{"formula": "hcp indium", "sg": "#194", "xc": "PBEsol", "elastic stiffness c13 [GPa]": 35.71, "elastic stiffness c33 [GPa]": 55.45, "elastic stiffness c44 [GPa]": 1.50, "ν (Hill average)": 0.465, "vL (polycrystal) [km s⁻¹]": 2.530, "transverse sound velocity vt of the polycrystalline aggregate [km s⁻¹]": 0.645, "experimental value": "In (A6 (tetragonal), I4/mmm): transverse speed of sound 710 m/s, or 0.71 km/s; In (I4/mmm): Poisson's ratio 0.45 (cast); In (tetragonal, I4/mmm): longitudinal speed of sound 2460 m/s (293 K)"}
{"formula": "rhombohedral Ti2CrN (titanium chromium nitride)", "sg": "#166", "case": "same cell size and shape as Zr2CrN", "xc": "r²SCAN-L", "density of states within about 0.2 eV of the Fermi energy [states/eV per atom]": 1.040, "Fermi velocity averaged over the Fermi surface [10⁵ m/s]": 1.848, "spin polarization P close to the Fermi level [%]": -3.59, "maximum atom-resolved spin moment [Bohr magnetons]": 3.901}
{"formula": "orthorhombic Si2CSn", "sg": "#42", "xc": "PBEsol", "min. optical phonon freq. at Γ (imag. as negative) [cm⁻¹]": 133.4}
{"formula": "orthorhombic MgCdB4 (magnesium cadmium boride)", "sg": "#47", "xc": "vdW-DF-cx", "remark": "doubtful: it includes the strain energy of another functional's geometry", "alloy formation enthalpy from the P6/mmm parent compounds MgB2 and CdB2 [meV/atom]": 9.888}